Simulation summary

With PET-MAD-S 1.6 (machine-learned potential), we obtain for TiMo$_{3}$N$_{2}$ in Imm2, orthorhombic (shear strain of +1.5% between the [010] and [100] directions) a strain energy of 1.076 meV/atom and a shear stress component of 1.948 GPa.
Calculations on NbMoN2 in Cm (+2% biaxial strain in the (001) plane, other dimensions held) with PET-MAD-S 1.6 (machine-learned potential) yield a strain energy of 18.24 meV/atom and a mean in-plane stress σ$_{∥}$ (positive = tensile) of 13.73 GPa.